First-principles data

Ti2HfCN2 in I4/mmm by AM05 (remark: doubtful: it includes the strain energy of another functional's geometry) -> ΔHf -1.67 eV/atom
copper scandium oxide (CuScO2) in P-6m2 by DFT-PBEsol -> ΔHf -2.08 eV/atom
ZrMoSe2Te2 in Cm by DFT-PBEsol (remark: doubtful: it includes the strain energy of another functional's geometry) -> ΔHf -0.68 eV/atom
SnGe2Se3 in P3m1 by DFT-PBEsol -> ΔHf -0.31 eV/atom
TaWS3Te in P3m1 by DFT (LDA) (remark: doubtful: it includes the strain energy of another functional's geometry) -> ΔHf -0.85 eV/atom
2H-silicon carbide in P63mc by DFT-PBE -> ΔHf -0.27 eV/atom; vs experimental value: SiC (3C, F-43m): formation enthalpy = -62.7 kJ/mol (298 K)
ordered W0.875Mo0.125 in P-4m2 by r2SCAN+SOC (remark: doubtful: it includes the strain energy of another functional's geometry) -> ΔHf 0.11 eV/atom
Al2PBi in R3m by PET-OMAD-S (machine-learned potential) -> ΔHf -0.11 eV/atom
ordered Hf0.25Ti0.75O2 in Imm2 by DFT-PBEsol (remark: doubtful: it includes the strain energy of another functional's geometry) -> ΔHf -3.17 eV/atom
HfTi3Si4 in Pmm2 by DFT-PBE -> ΔHf -0.49 eV/atom
orthorhombic NiGe in Pnma by MACE-MPA-0 (machine-learned potential) -> ΔHf -0.31 eV/atom
TiSi5C6 in P3m1 by SevenNet-0 (machine-learned potential) -> ΔHf -0.28 eV/atom
Al2B2N3P in Cm by PET-OMat-S (machine-learned potential) -> ΔHf -0.55 eV/atom
OsCoNiSi6 in P3m1 by DFT-PBEsol -> ΔHf -0.42 eV/atom
Li3Al2Bi2 in C2/m by SevenNet-0 (machine-learned potential) -> ΔHf -0.22 eV/atom
polar orthorhombic hafnium dioxide in Pca21 by DFT (r2SCAN) (remark: doubtful: it includes the strain energy of another functional's geometry) -> ΔHf -3.90 eV/atom; vs experimental value: HfO2 (phase not stated): formation enthalpy = -271 kcal/mol (298 K)